Computed values

When a C atom (in C5MoO5; bonded to O and Mo, and to 3 W of the surface; C-O 1.39 Å, C-Mo 2.22 Å, C-surface W 2.12 to 2.23 Å) of the adsorbed product of the step Mo(CO)6 → Mo(CO)5* + CO* on bare W(110) (coverage 0.88 per nm²) is calculated with r2SCAN on r2SCAN+rVV10 geometries (remark: the product may have lower forms), the net Bader charge of the carbon atom in the ground state is -0.41 e, the q_Bader(C) with the core hole (hole charge included) is -0.84 e and the extra electrons in the adsorbate's Bader volumes with the core hole relative to the ground state (overestimate of charge transfer) is 1.07.
When the gas-phase dissociative electron attachment e⁻ + WHCl5 → WCl5⁻ + H is calculated with r2SCAN-D4//ωB97X-D3(BJ) (remark: not checked against measurements), the thermodynamic energy threshold E_thr at 0 K is -1.68 eV.
When a substitutional nitrogen impurity (N_O) in an amorphous oxide of In and Zn in the atomic ratio 1:2 (at an O site with original Zn–O bonds of 1.95 and 1.98 Å and In–O bonds of 2.17 and 2.28 Å) is calculated with DD-PBE0 (remark: a learned potential made the glass; not checked against measurements, and a related check on crystals missed; one site in one model), the energy change on filling the oxygen vacancy from ½N2 (charge 0 before and -1 after, Fermi level at the conduction band edge, negative if favourable) is 1.20 eV and the energy change on filling the oxygen vacancy from ½N2 (charge +2 before and -1 after, Fermi level at the conduction band edge, negative if favourable) is 2.55 eV.
We ran HSE06 on Mg/Hf co-substituted wurtzite AlN with cation-site fractions of 16.7% Mg and 16.7% Hf (unstressed single-domain crystal, disorder represented by a single Al32Mg8Hf8N48 quasirandom cell) (remark: not checked against measurements) and found that its e33 is 2.39 C/m2, its e31 is -0.67 C/m2, its e15 is -0.28 C/m2 and its clamped-film piezoelectric coefficient e31,f is -1.95 C/m2.
We ran rev-vdW-DF2//r2SCAN+rVV10 on aniline adsorbed on Si(100)-(2×1), with one H on each dimer atom (molecular adsorbate, areal density 0.85 nm⁻²) (remark: not checked against measurements) and found that its binding energy to the surface (negative if bound) is -0.37 eV.
We ran HSE06 (partly with r2SCAN force constants) + T-matrix and Boltzmann transport on an In-for-Si substitution (In_Si) in β-silicon carbide (defect charge -1, concentration 1e20 cm⁻³, carrier-phonon scattering not included) (remark: the same calculation in r2SCAN missed its lab check on dopants that give free carriers; the defect's scattering is probably a little low; may not be converged in the phonon mesh; from a small supercell, whose images affect the defect strongly) and found that its relative reduction in κph (300 K) is 60 % and its increase in inverse thermal conductivity at room temperature is 2.8 m K/kW.
When a Ga atom (neighbours O at 1.83, 1.86 and 1.87 Å; nearest metal Zn at 2.64 Å; 4.53 Å from the defect) with the most spin in its sphere at an O vacancy holding one H (charge 0; as H on metal; the missing O was bonded to 2 Ga and 1 Zn; nearest metals Ga at 1.9 Å, Ga at 2.0 Å, Zn at 2.1 Å, Ga at 2.6 Å and Zn at 3.1 Å) in a-Ga-Zn-O (cation ratio Ga:Zn = 2:1) is calculated with HSE06 on r2SCAN geometries (remark: not checked against measurements; a learned potential made the glass; this method's Ga and In couplings were 30 to 70% too small in two measured radicals; the isotropic part lacks core polarization; this form is never the stable one in HSE06), the A_iso(⁶⁹Ga) is 2269 MHz, the principal ⁶⁹Ga hyperfine coupling constant of smallest magnitude is 2193 MHz, the intermediate-magnitude principal component of the gallium-69 hyperfine interaction is 2195 MHz and the ⁶⁹Ga hyperfine coupling Azz (largest-magnitude principal value) is 2419 MHz.
We ran DD-PBE0 on HSE06 geometries on a N-for-O substitution neighboring a N-for-O substitution (N_O–N_O) in baddeleyite-type hafnium oxide (charge +2, spin 1, on the O site with 3 Hf at a mean 2.08 Å and the O site with 3 Hf at a mean 2.08 Å, about C1 symmetry, nucleus: Hf with 6 O at 2.06 to 2.22 Å and 1 N at 2.26 Å, 2.26 Å from the atom with the most spin) and found that its local spin population from Voronoi analysis is 0.033 electrons.
When an O atom (bonded to 1 In, 1 Ga and 2 Zn at 1.84 to 2.19 Å) (the lower in coupling of 2 such) in In-Ga-Zn oxide (amorphous, 2:1:3 metal atomic ratio) (non-defective cell, melt-quench realization 2) is calculated with HSE06 on r2SCAN geometries (remark: such values missed their lab check; a learned potential made the glass), the ¹⁷O quadrupolar coupling constant C_Q is -1.51 MHz.
We ran r2SCAN+rVV10 on Mg/Ti co-substituted wurtzite Al0.75Sc0.25N with cation-site fractions of 8.33% Mg and 8.33% Ti (fully relaxed Al28Sc12Ti4Mg4N48 supercell, one special quasi-random structure) (remark: the same calculation in HSE06 missed its lab check) and found that its calculated band gap (counting any defect levels) is 2.22 eV.
We ran LAK on r2SCAN geometries on an O atom (bonded to 2 Ga and 1 Zn; 3.20 Å from the defect) at interstitial H (charge -1; as a hydroxyl; nearest metals Ga at 2.2 Å, Zn at 2.4 Å, Ga at 2.4 Å, In at 2.9 Å and Ga at 3.0 Å) in amorphous InGaZnO4 (a-InGaZnO4) (remark: such values missed their lab check; a learned potential made the glass; metals trap two of the electrons, and in HSE06 such forms are almost never as stable as charge +1; includes a lasting rearrangement of the glass; the sign means little, as η is near 1) and found that its ¹⁷O quadrupolar coupling constant C_Q is -3.93 MHz.
When N2 on CsCl-type RuSi(110) terminated by both Ru and Si is calculated with optB88-vdW//rev-vdW-DF2 (remark: the same calculation in rev-vdW-DF2 missed its lab check), the ΔE_ads (negative for stable adsorption) is -0.53 eV and the formation energy relative to NH3(g) and H2(g) is 1.02 eV.
When tetragonal (P42/nmc) Hf0.5Zr0.5O2 with Gd on 6.25% of the cation sites and compensating vacancies on 1.56% of the O sites (clamped to the polar phase's (111) plane at +2% biaxial strain, in its own lowest orientation, one quasi-random Hf15Zr15Gd2O63 cell) is calculated with PBEsol (remark: not checked against measurements; the tetragonal cell is distorted, and is tetragonal only on average), the average high-frequency dielectric constant ε∞ is 5.21.
We ran ωB97M-V/SMD//B3LYP-D4 with no outer waters on aqueous [SbF3(H2O)2] (roughly square pyramidal, singlet) and found that its ε_HOMO is -10.508 eV, its energy of the lowest unoccupied molecular orbital (which may be diffuse) is 0.790 eV, its implicit solvation energy is -130.3 kJ/mol and its electric dipole moment is 11.86 D.
We ran r2SCAN+rVV10 on one Cl2 molecule in phosphosilicate glass with one P to eight Si (modelled as Si32P4O74) (at one cell's bottleneck, in a ring of 9 Si and 9 O atoms, centred 1.74 Å from the nearest atom of the undisturbed glass, closest contact Cl to O 2.64 Å, at the transition state) (remark: the glass is a bond-switching model) and found that its ω_harm of the guest (highest mode, fixed host) is 520 1/cm, its 2nd highest harmonic vibrational wavenumber of the guest in the rigid glass is 250 1/cm, its ω_harm of the guest (3rd highest mode, fixed host) is 180 1/cm, its 4th highest harmonic vibrational wavenumber of the guest in the rigid glass is 170 1/cm and its 5th highest harmonic vibrational wavenumber of the guest in the rigid glass is 110 1/cm.
When thermal ALD Mo on Mo(110), pulse sequence MoO2Br2 → NH3 → H2 (doses: 10 Pa for 2 s then 100 Pa for 10 s then 100 Pa for 10 s, with 5 s purges) is calculated with a mean-field microkinetic model on rev-vdW-DF2 (worse than guessing on published processes) (remark: this model missed its lab check; saturation is unsure, as dense layers rebuild the surface; no growth of Mo, with solid MoN favoured; that may be false, as this functional puts deposition too far uphill), the net Mo gain per ALD cycle at a substrate temperature of 100 °C is 0.00 atoms/nm², the net Mo gain per ALD cycle at a substrate temperature of 200 °C is 0.00 atoms/nm² and the net Mo gain per ALD cycle at a substrate temperature of 300 °C is 0.00 atoms/nm².
We ran r2SCAN+rVV10//rev-vdW-DF2 on Ru(10-15) with adsorbed cyclo-C(CH2CH3)CH2CH2CH2CH (remark: the same calculation in rev-vdW-DF2 missed its lab check on binding energies) and found that its harmonic ΔG_ads at 200 °C, 10 Pa is -1.24 eV, its harmonic ΔG_ads at 300 °C, 10 Pa is -0.95 eV and its harmonic ΔG_ads at 400 °C, 10 Pa is -0.66 eV.
We ran r2SCAN+rVV10 on isolated Ti adatom on an unsupported SnO monolayer (remark: the same atoms are lower as another defect; one charge is never the lowest in HSE06 (negative U); such values missed their lab check) and found that its (0/1−) thermodynamic transition level above the valence band edge is 3.97 eV, its (0/1−) thermodynamic transition level below the conduction band edge is -0.56 eV and its (0/-1) charge transition level relative to the vacuum level is -1.88 eV.
When the Mn + Co system (two neutral atoms in free space) (lowest electronic state found, interaction energy divided by the bare nuclear Coulomb repulsion) is calculated with scalar-relativistic r2SCAN (remark: not checked against measurements), the Coulomb screening factor for atoms 0.25 Å apart is 0.189, the Coulomb screening factor for atoms 0.3 Å apart is 0.146, the Coulomb screening factor for atoms 0.35 Å apart is 0.116, the Coulomb screening factor for atoms 0.4 Å apart is 0.0939, the Coulomb screening factor for atoms 0.45 Å apart is 0.0740 and the Coulomb screening factor for atoms 0.5 Å apart is 0.0572.
We ran HSE06 on r2SCAN geometries on an O atom (bonded to 3 Ga; 2.97 Å from the defect) at an O vacancy holding two H (charge 0; as two H on metals; the missing O was bonded to 1 In, 2 Ga and 1 Zn; nearest metals Ga at 1.8 Å, Ga at 2.1 Å, In at 2.1 Å, Zn at 2.6 Å and Zn at 3.6 Å) in In-Ga-Zn oxide (amorphous, 1:2:1 metal atomic ratio) (remark: such values missed their lab check; a learned potential made the glass) and found that its ¹⁷O quadrupolar coupling constant C_Q is 5.91 MHz.
When an O vacancy with added 2 H near the interface of amorphous SiO2 on amorphous InGaZnO4 (0.3 Å into the amorphous SiO2 from interface 1) is calculated with HSE06 (remark: one site in one model; a nearby site is lower; a lower state of another sort isn't counted; not checked against measurements), the binding energy of 2 H relative to free atoms (positive = bound), in charge state +2 before and after is 6.44 eV and the total energy gain from adding 2 free H atoms, with the Fermi level at the bottom of the conduction band of amorphous InGaZnO4 is 6.44 eV.
We ran r2SCAN-D4/SMD//B3LYP-D4 on the aqueous cleavage of the Zr-O bond of Zr(OH)3-OSi(OH)3 (a cluster model of a silicate of Zr) by H3PO4 (3 further explicit waters, etchant at 1 mol/L, a path on which the metal first binds the new group) (remark: this method missed its lab check; includes the metal's uptake of water; the metal may hold too few waters; forms with a further bridge, which can be much lower, were left out) and found that its Gibbs free energy of the reactant complex relative to the separated reactants at 25 °C is -68.7 kJ/mol, its G_rel of the 1st TS (forming Zr–O bond, 25 °C, zero at separated reactants) is -33.9 kJ/mol, its Gibbs free energy of the first intermediate (bond intact, new non-water ligand on the metal) relative to the separated reactants at 25 °C is -86.1 kJ/mol, its Gibbs energy of the 2nd intermediate with respect to the infinitely separated reactants at 25 °C (bond retained, new group other than water coordinated to the metal) is -52.8 kJ/mol, its free energy of the third transition state (Zr-O bond breaking) with respect to the isolated reactants at 25 °C is -38.5 kJ/mol and its Gibbs free energy change from the separated reactants to the product complex at 25 °C is -55.1 kJ/mol.
When N_O in amorphous In-Ga-Zn-O (In:Ga:Zn = 3:1:2) (first shell of the O site before the defect is introduced: Ga at 1.80 Å, In at 2.07 and 2.24 Å) is calculated with HISS (remark: a learned potential made the glass; not checked against measurements, and a related check on crystals missed; a single hole may be bound too weakly; one site in one model), the (1+/0) thermodynamic transition level below the conduction band edge is 0.59 eV, the (0/1−) thermodynamic transition level below the conduction band edge is 0.72 eV, the (1+/0) thermodynamic transition level above the valence band edge is 2.53 eV and the (0/1−) thermodynamic transition level above the valence band edge is 2.39 eV.
When interstitial H neighboring an O-on-N antisite defect (H_i–O_N) in sinoite (disilicon dinitride oxide) (q = 0) is calculated with r2SCAN (remark: such values missed their lab check), the N 1s initial-state CLS (binding-energy scale, perfect-crystal reference) of one atom at a distance of 4.7 Å from the defect centre is 0.00 eV.